Computed values

[r²SCAN] Y4Ni3Ru intermetallic (P4/mmm) (remark: metallic, and in good metals electrons carry most of the heat): carrier thermal conductivity at 300 K according to the Wiedemann–Franz law = 68 W/(m K), ratio of bulk modulus to shear modulus = 2.19, longitudinal elastic wave velocity (vl) = 4.75 km s⁻¹, transverse sound velocity = 2.53 km s⁻¹, average speed of sound = 2.83 km s⁻¹, θD = 314 K, amorphous limit of the lattice thermal conductivity = 0.76 W/(m K)
[r²SCAN] Zr2Al4C5 (R-3m) (remark: metallic, and in good metals electrons carry most of the heat): carrier thermal conductivity at 300 K according to the Wiedemann–Franz law = 13 W/(m K), ratio of bulk modulus to shear modulus = 1.40, longitudinal elastic wave velocity (vl) = 9.27 km s⁻¹, transverse sound velocity = 5.61 km s⁻¹, average speed of sound = 6.20 km s⁻¹, θD = 806 K, amorphous limit of the lattice thermal conductivity = 2.2 W/(m K)